Calculated properties

Task: estimate the r2SCAN+rVV10 result for a Cl atom (in AlCl3HHfO2; bonded to Hf; accepting 2 H bonds from O) of the adsorbed product of the step Al-O-H* + HfCl4 → Al-O-HfCl3* + HCl (earlier: AlMe3 monomer binds at O-H and loses Me as CH4, then H2O replaces the grafted group's Me with OH, releasing CH4 (twice)) on silanol-terminated SiO2 (α-cristobalite, (101) face) with 4.9 single ≡Si–OH sites per nm² (0.61 nm⁻² coverage) (remark: the product may have lower forms).
Answer: bonded Cl–Hf distance 2.52 Å, min. accepted H-bond length (H···A, donor O) 2.05 Å and height above the topmost non-hydrogen atom of the adsorbate-free surface 1.7 Å

Q: What does r2SCAN+rVV10 give for a Cl atom (bonded to Hf of the surface) of reacted SiCl2 (split into ClSi (on Hf and O) and Cl (on Hf)) on hydroxylated m-HfO2(-111) with terminal and bridging OH coverages of 2.3 and 2.3 nm⁻² (0.76 nm⁻² coverage) (remark: other products may be lower)?
A: The d(Cl–Hf_surf) is 2.48 Å and the height above the topmost non-hydrogen atom of the adsorbate-free surface is 0.9 Å.

Q: What does r2SCAN+rVV10 give for a Cl atom (in Cl2Hf; bonded to Hf, and to Zn of the surface; one of 2 alike) of the adsorbed product of the step HfCl3* → HfCl2* + Cl* (earlier: HfCl4 dissociates at its bond to Cl) on unfunctionalized (10-10) face of ZnO in the wurtzite structure (0.75 nm⁻² coverage) (remark: the product may have lower forms)?
A: The bonded Cl–Hf distance is 2.56 Å, the d(Cl–Zn_surf) is 2.37 Å and the height above the topmost non-hydrogen atom of the adsorbate-free surface is 1.9 Å.

Q: What does r2SCAN+rVV10 give for a Cl atom (in Cl2Hf; bonded to Hf; one of 2 alike) of the adsorbed product of the step O-H* + O-HfCl3* → (O)2HfCl2* + HCl (earlier: HfCl4 binds at O-H and loses Cl as HCl) on Si(100)-(2×1), with one OH and one H on each dimer, and every OH on the same side of the row (coverage 0.85 per nm²) (remark: the product may have lower forms)?
A: The bonded Cl–Hf distance is 2.33 Å and the height above the topmost non-hydrogen atom of the adsorbate-free surface is 2.8 Å.

Q: What does r2SCAN+rVV10 give for a Cl atom (bonded to Hf) of intact adsorbed HfCl4 on bare amorphous InGaZnO4 (coverage 0.86 per nm²) (remark: one small patch, and a learned potential made the glass)?
A: The bonded Cl–Hf distance is 2.33 Å and the height above the topmost non-hydrogen atom of the adsorbate-free surface is 2.8 Å.

Task: estimate the r2SCAN+rVV10 result for a Cl atom (bonded to Hf, and to Ni of the surface; one of 2 alike) of intact adsorbed HfCl4 on clean NiSi(010) surface (indexed in Pnma with b as the shortest axis) (0.89 nm⁻² coverage) (remark: the thin slab distorts; the surface is metastable, as it has a lower form).
Answer: bonded Cl–Hf distance 2.46 Å, d(Cl–Ni_surf) 2.34 Å and height above the topmost non-hydrogen atom of the adsorbate-free surface 2.6 Å

Q: What does r2SCAN+rVV10 give for a Cl atom (in Cl3Hf; bonded to Hf, and to Ge of the surface) of the adsorbed product of the step HfCl4 → HfCl3* + Cl* on bare Ge(100) in the p(2×2) buckled-dimer reconstruction (0.78 nm⁻² coverage) (remark: the product may have lower forms)?
A: The bonded Cl–Hf distance is 2.44 Å, the d(Cl–Ge_surf) is 2.53 Å and the height above the topmost non-hydrogen atom of the adsorbate-free surface is 1.5 Å.

Q: What does r2SCAN+rVV10 give for a Cl atom (bonded to Hf, and to 2 Zr of the surface) of intact adsorbed HfCl4 on clean (-111) face of ZrO2 in the monoclinic phase (0.75 nm⁻² coverage) (remark: partly dissociated, with a bond stretched by over 18%)?
A: The bonded Cl–Hf distance is 2.74 Å, the length of the shortest bond from chlorine to surface zirconium is 2.94 Å, the distance from Cl to the farthest surface Zr atom bonded to it is 3.06 Å and the height above the topmost non-hydrogen atom of the adsorbate-free surface is 1.1 Å.